First-principles data

Task: estimate the r2SCAN with semicore states result for an O atom (bonded to 1 In, 1 Ga and 1 Zn at 1.79 to 2.10 Å) in low-density amorphous InGaZnO4 (5.53 g/cm³) (defect-free quenched configuration #8) (remark: such values missed their lab check; a learned potential made the glass).
Answer: electric quadrupole coupling constant C_Q of the O-17 nucleus 4.13 MHz